PBEsol on rescaled r²SCAN geometries (VASP) gives Si-site Ti substitution at the I3 (T2) fault lying in the (0001) plane of Si (P63/mmc) (charge q = 0, vs. the same site in the bulk crystal) (remark: not checked against measurements) an E_seg (hexagonal stacking, 1.2 Å from the fault midplane) of 0.087 eV, a segregation energy in a cubic-stacked layer 2.0 Å from the fault centre of 0.086 eV and a segregation energy in a cubic-stacked layer 4.3 Å from the fault centre of 0.073 eV. r²SCAN (VASP) predicts that Hf on Ge's site at the intrinsic stacking fault on (111) in Ge (Fd-3m) (charge 0, relative to its site in the bulk) (remark: not checked against measurements) has an E_seg (hexagonal stacking, 0.4 Å from the fault midplane) of -0.221 eV, an E_seg (hexagonal stacking, 2.9 Å from the fault midplane) of -0.155 eV, a segregation energy in a cubic-stacked layer 3.7 Å from the fault centre of -0.078 eV and a segregation energy in a cubic-stacked layer 10.3 Å from the fault centre of -0.004 eV. r²SCAN (VASP) predicts that substitutional C on the Si site at the (4,4) quadruple Shockley stacking fault on the (0001) plane in SiC (P63mc) (4H, Zhdanov notation read toward the Si face, charge state 0, relative to the same defect on the bulk cubic site) (remark: not checked against measurements) has a segregation energy E_seg (negative if favourable) in locally hexagonal stacking, 0.9 Å from the fault centre on the anion-face side of 0.037 eV, a relative energy of the site with local cubic stacking 1.6 Å from the fault midplane on the cation-face side of -0.013 eV, a segregation energy E_seg (negative if favorable) in locally cubic stacking, 3.5 Å from the fault center on the anion-face side of 0.016 eV, a relative energy of the site with local cubic stacking 4.1 Å from the fault midplane on the cation-face side of 0.010 eV and a site energy at 14.2 Å from the fault center toward the cation face (hexagonal stacking) of 0.043 eV. r²SCAN (VASP) predicts that Y_Ga at the (110) APB in GaAs (F-43m) (after lateral translation from the ideal structure, q = 0, ΔE = E(defect at fault) − E(defect in bulk)) (remark: not checked against measurements; the reference site may not be converged) has a site energy ΔE with a coordination shell of 1 Ga and 3 As, 0.9 Å from the central plane of the planar defect of 0.680 eV, a site energy at 3.0 Å from the fault center with 4 As neighbors of -0.180 eV, a site energy at 5.0 Å from the fault center with 4 As neighbors of -0.001 eV and a site energy at 7.0 Å from the fault center with 4 As neighbors of -0.086 eV.